DFT results

compound & space group & functional & bulk elastic modulus [GPa] \\
\hline
ordered MgS0.75Te0.25 & Cm & PET-OMat-S (machine-learned potential) & 48 \\
CaZrPt2Sn & I-4m2 & PET-OMat-S (machine-learned potential) & 101 \\
GaAlNP & P3m1 & DFT (PBEsol) & 110 \\
ordered KBa0.5Sr0.5I3 & R3 & DFT (PBEsol) & 13 \\
NbAu4 & I4/m & HISS & 180 \\
ScZn3InO6 & R3m & MACE-MPA-0 (machine-learned potential) & 129 \\
LiCu3TiSe4 & P-43m & HISS & 44 \\
SrRhAl4Si2 & P4/mmm & DFT (r2SCAN) & 96 \\
BaTl2Te4 & P4/nbm & DFT (PBEsol) & 21 \\
Ta2TiMo9 & Immm & EAM (force field) & 233 \\
Mg3ZnSeTe3 & R3m & DFT (PBEsol) & 41 \\
CaTi2Ir2 & I4/mmm & hybrid DFT (HSE06) & 140 \\
Ga2AlP2As & P-3m1 & DFT (PBEsol) & 95 \\
Ag2HgSiTe4 & I-42m & DFT (LDA) & 53 \\
SrPd2Ga & R-3m & MACE-MPA-0 (machine-learned potential) & 50 \\
ordered NaAgSe0.5Te0.5 & P-6m2 & DFT (PBEsol) & 33 \\